Benchmark for BaZn2Sb2 (Pnma)

Lattice thermal conductivity at 300 K. Calculations give 1.11 W/(m K) with Boltzmann equation in PET-MAD, on a structure that the potential relaxed and DFT didn't, by the Boltzmann equation in a learned potential. Measurements give 1.6 W/(m K) (thermal conductivity, polycrystal, p-type).